Computed values

According to r²SCAN, SrReN3 (C2/c) has an electron occupation of the 5d subshell per rhenium atom of 4.3, a barycentre of the filled part of the Re 5d band referenced to the valence band edge E_v of -4.05 eV, an electron occupation of the 2p subshell per nitrogen atom of 4.1 and a barycentre of the filled part of the N 2p band referenced to the valence band edge E_v of -2.21 eV.
According to r²SCAN, ScNbCo2Bi2 (Pmn21) has an electron occupation of the 3d subshell per scandium atom of 2.0, a barycentre of the filled part of the Sc 3d band referenced to the valence band edge E_v of -1.71 eV, an electron occupation of the 4d subshell per niobium atom of 4.3, a barycentre of the filled part of the Nb 4d band referenced to the valence band edge E_v of -2.23 eV, an electron occupation of the 3d subshell per cobalt atom of 8.1 and a barycentre of the filled part of the Co 3d band referenced to the valence band edge E_v of -1.40 eV.
According to r2SCAN+rVV10, C10H12Cl2N2Si (C2/c) has an electron occupation of the 2p subshell per carbon atom of 2.9, a barycentre of the filled part of the C 2p band referenced to the valence band edge E_v of -4.66 eV, an electron occupation of the 3p subshell per chlorine atom of 5.6 and a barycentre of the filled part of the Cl 3p band referenced to the valence band edge E_v of -0.95 eV.
According to r²SCAN, Cs2KZnF6 (Fm-3m) has an electron occupation of the 5p subshell per cesium atom of 5.9, a DOS-weighted average of E − E_F over occupied Cs 5p states of -5.12 eV, an electron occupation of the 3p subshell per potassium atom of 6.0, a DOS-weighted average of E − E_F over occupied K 3p states of -10.30 eV, an electron occupation of the 3d subshell per zinc atom of 9.7 and a DOS-weighted average of E − E_F over occupied Zn 3d states of -4.58 eV.